First-principles data

At the DFT (PBEsol) level, the (001) surface of TaGe (P213) (7.6 Å film) shows a surface formation energy of 2.1 J m⁻².
At the DFT (PBEsol) level, trigonal CrLiRb₂Br₆ (101̄0) (P3̄m1) (6.3 Å slab) shows a maximum site-projected spin moment of 2.860 Bohr magnetons.
According to DFT (r2SCAN), Li2CuSn2 (I41/amd) has a volume of 19 Å^3/atom.
According to DFT (r2SCAN), Pb substituting for Al (site 5 of 5) in Ag3Al5 (P4mm) (1 in 20) has a lattice constant a of 2.891 angstrom, a unit-cell parameter c of 16.08 angstrom, a mean dopant-site bond length (CN = 12) of 2.976 angstrom and a ΔV_atom/V_atom of 3.124 %.
At the AM05 level, monoclinic Sc₄In₃TlO₈ (Pm) (remark: doubtful: it includes the strain energy of another functional's geometry) shows a mixing enthalpy with respect to Ima2 TlScO₂ and Ima2 InScO₂ of 0.323 meV/atom.
At the hybrid DFT (HSE06) level, aluminum incorporated on the indium sublattice (site 2 of 3) in tetragonal In₅Ag₂ (I4/mmm) (substitution level 1/25) shows an energy of substitution of 0.3 eV.
According to r2SCAN0, Hg3SSeTe (Imm2) has a computed max. energy gap near EF of 0.636 eV and a computed gap between the highest occupied and lowest unoccupied levels of 0.636 eV.
According to PBEsol+SOC, a neutral vanadium-on-aluminum antisite defect in rhombohedral AlV₃Zr₂ (R3̄m) (24-atom supercell) has a DOS within ~0.4 eV of EF of 1.403 states/eV per atom.